First-principles data

DFT-PBEsol run on W3Sn (#223) finished: bulk modulus B = 263 GPa
PET-OMAD-S (machine-learned potential) run on MgSbTe2Br (#12) finished: bulk modulus B = 22 GPa
PET-MAD-S 1.6 (machine-learned potential) run on Mg2Sc2Hf (#139) finished: bulk modulus B = 51 GPa
PET-OMat-S (machine-learned potential) run on Mn3Fe3PtCo (P4mm) finished: bulk modulus B = 98 GPa
DFT-r2SCAN run on VCrB4 (#51) finished: bulk modulus B = 259 GPa
SevenNet-l3i5 (machine-learned potential) run on SrNiSi2 (#63) finished: bulk modulus B = 80 GPa
SevenNet-0 (machine-learned potential) run on Cu2HPTe4 (#1) finished: bulk modulus B = 30 GPa
rVV10 run on C7H6N4Te3 (#2) finished: bulk modulus B = 12 GPa